DFT results

According to HSE06, a single oxygen vacancy flanked by 2 N that substitute for 2 O, near the interface of amorphous SiO<sub>2</sub> on amorphous InGaZnO<sub>4</sub> (1.6 Å into the amorphous SiO2 from interface 1) (remark: one site in one model; this method missed its lab check) has a 14N isotropic hyperfine interaction at the main spin-bearing atom, charge state +5 of 10.0 MHz.